{"formula": "Zn-substituted InAlP2 (P-4m2, 3.12% of Al atoms replaced, dopant density 3.4×10²⁰ cm⁻³)", "case": "ordered alloy, neutral dopants in a periodic supercell, undoped r2SCAN lattice parameters, without SOC", "xc": "r2SCAN meta-GGA", "remark": "not checked against measurements", "rms hole–defect scattering matrix element of the dopant multiplied by supercell volume Ω, for q = 0.48 Å⁻¹ at 0.17 eV from the valence band maximum [eV Å³]": 140}
{"formula": "3C polytype of SiC (F-43m) in which magnesium substitutes for 1.56% of the carbon atoms (7.6×10²⁰ dopants per cm³)", "case": "periodic doping, neutral charge state, lattice vectors held at pristine r2SCAN values, 3m symmetry at the dopant, SOC off", "xc": "LAK on r2SCAN geometries", "remark": "not checked against measurements; another form is close in energy, and other methods may prefer it", "rms hole–defect scattering matrix element of the dopant multiplied by supercell volume Ω, for q = 0.62 Å⁻¹ at 0.14 eV from the valence band maximum [eV Å³]": 17}